We ran PET-MAD-S 1.6+D3(BJ) (machine-learned potential) on RuSr2H6 [Fm-3m] and found that its ΔHf is -0.69 eV per atom.

When CuKSe [P-6m2] is calculated with HSE06, the ΔHf is -0.84 eV per atom.